DFT results

compound, case, method, remark, result
bare Si(111)-(2×2) surface with adatoms, "reaction B2H6(g) → BH3* + BH3(g) (dissociative adsorption; one BH3 stays on the Si rest atom) at an adatom and the nearest rest atom (bare Si and bare Si), in-plane supercell area 1.54 nm²", RPBE//r²SCAN+rVV10, not checked against measurements, adsorption energy before reaction (negative if bound) 0.17 eV; reaction energy (from the separated reactants to the separated products) 0.71 eV
single-silanol-terminated (101) surface of α-cristobalite SiO2 with a hydroxyl density of 4.9 nm⁻², "etch step (*O)3Zr(OH) + HCl(g) → (*O)3ZrCl + H2O(g) (HCl replacing OH; Zr in place of the reacting Si atom), A_cell = 1.63 nm²", HSE06-D3(BJ)//r²SCAN+rVV10 with a ωB97M-V cluster correction, "not checked against measurements; a lower adsorbed state, with the proton already passed, may exist", adsorption energy before reaction (negative if bound) -0.36 eV